First-principles data

- CdZnSSe (space group Pmm2), neutral V_S defect, 32-atom host supercell, chemical potentials taken from the elemental phases: r²SCAN (remark: doubtful: it includes the strain energy of another functional's geometry) defect formation enthalpy ΔHf 3.17 eV
- cesium tetrabromopalladate(II) (Cs2PdBr4) (space group P4/mmm): GGA-PBE volume 44.8 A^3/atom
- ZrTaSnSe6 (space group P3m1), neutral Sn_Zr defect, 36 atoms/cell: vdW-DF-cx (remark: doubtful) DOS near EF (about ±0.4 eV) 0.279 states/eV per atom
- ordered Hf0.5Zr0.5 (space group P-6m2): GGA-PBE a-axis length 3.217 Å, c lattice constant 5.127 Å, mass density 9.748 g/cc, average nearest-neighbor distance ⟨dNN⟩ 3.165 Å, shortest interatomic distance 3.165 Å
- MnCoP (space group P-62m): r²SCAN largest local spin magnetic moment μ_spin 3.115 Bohr magnetons
- Ti2HfCN2 (space group Immm): MACE-MPA-0 (machine-learned potential) volume 10.5 A^3/atom
- Ag3Al(100) surface (space group I4/mmm), 4.0 Å slab: GGA-PBEsol average nearest-neighbor distance ⟨dNN⟩ 2.706 Å, film thickness measured between the outermost atomic centers 2.330 Å, shortest interatomic distance 2.668 Å
- Hf3W3C5 (space group Cm): PET-OMat-S (machine-learned potential) enthalpy of formation -0.51 eV per atom
- L10 NiCu (space group P4/mmm), (110) surface, 7.0 Å film: GGA-PBE work function Φ 4.86 eV
- BaNbMnAs2 (space group I-4m2): GGA-PBEsol volume 21.8 A^3/atom
- Ni2GeSi (space group Pmm2), neutral H interstitial, 32-atom cell: r²SCAN DOS near EF (about ±0.4 eV) 0.413 states/eV per atom
- rhombohedral zinc indium sulfide (space group R3m), neutral Zn_In defect (4-fold site), 28-atom host supercell, chemical potentials taken from the elemental phases: PBEsol+D3 (remark: doubtful: it includes the strain energy of another functional's geometry) defect formation enthalpy ΔHf 0.03 eV
- Mg2TiGeO6 (space group R3), Bi_Mg defect (site 1 of 2), 1-in-8 replacement: vdW-DF-C09 (remark: doubtful: the moment doesn't fit the electron count, so bands are partly filled on this k-mesh) cell spin magnetic moment 0.823 Bohr magnetons, largest local spin magnetic moment μ_spin 0.173 Bohr magnetons
- FeCoB(110) surface (space group Fmmm), 5.3 Å slab: GGA-PBEsol DOS near EF (about ±0.2 eV) 0.898 states/eV per atom, spin polarization near the Fermi level -43.75 %, largest local spin magnetic moment μ_spin 2.658 Bohr magnetons
- Ta3Ga2 (space group P4/mbm), Al substituting for Ga, 1 in 12: GGA-PBE ΔE_sub 0.08 eV
- Pb2SnS2Se(010) surface (space group Cm), 6.4 Å slab: SevenNet-0 (machine-learned potential) surface energy γ 0.32 J m-2
- BiScSTe2 (space group R3m), sheet, 2 ML: HSE computed energy gap 0.33 eV
- Al3GaO6 (space group Cm), H substituting for O (site 3 of 6), 1 in 24: WC (remark: doubtful: it includes the strain energy of another functional's geometry) ΔE_sub 7.04 eV
- TaMoSSe3 (space group P3m1), neutral V_Se defect (site 2 of 3), 24 atoms/cell: PBE+D3(BJ) average outward displacement of the defect's nearest neighbors 0.161 Å, maximum host-atom displacement Δr_max 0.377 Å
- rhombohedral bismuth triiodide, sheet, 2 ML: DFT-LDA energy of cleavage 0.14 J m-2
- BaSr2Ti3O9 (space group P-3m1): LAK (remark: doubtful: it includes the strain energy of another functional's geometry) E_mix (ref. BaTiO3 and SrTiO3, both Pm-3m) 5.288 meV atom⁻¹
- WMoSSe3 (space group P3m1), neutral V_W defect, 24-atom host supercell, chemical potentials taken from the elemental phases: PET-OMat-S (machine-learned potential) (remark: doubtful: it includes the strain energy of another functional's geometry) defect formation enthalpy ΔHf 4.73 eV
- normal spinel Mg2SnO4 (space group Fd-3m): r²SCAN+D3(BJ)-ATM bulk modulus B 161 GPa
- LaNiGa2 (space group Cmmm): PET-OMat-S (machine-learned potential) enthalpy of formation -0.62 eV per atom